Calculated properties

| formula | system | functional | remark | work function after adsorption [eV] |
|---|---|---|---|---|
| bare Cu(111) | intact adsorbed Ti(OiPr)4, coverage 0.67 per nm² | r²SCAN on r²SCAN+rVV10 geometries | - | 3.05 |
| 0.25 ML O(hcp)/Ru(0001)-(2×2) | reacted ZnEt2 (split into C2H5Zn (on Ru) and C2H5 (on Ru)), coverage = 0.57/nm2 | r²SCAN on r²SCAN+rVV10 geometries | other products may be lower | 4.78 |
| clean TiN(100) | adsorbed product of the step SiMe3(NHSiMe3) → SiMe3* + NHSiMe3*, coverage = 0.86/nm2 | r²SCAN on r²SCAN+rVV10 geometries | the program warned about the relaxation's electronic state; the product may have lower forms | 2.65 |
| distorted, bare (100) slab of cubic TaN | reacted W(NtBu)2(NMe2)2 (split into C10H24N3W (on N and Ta) and C2H6N (on Ta)), coverage = 0.65/nm2 | r²SCAN on r²SCAN+rVV10 geometries | the thin slab distorts; the surface is metastable, as it has a lower form; other products may be lower | 2.67 |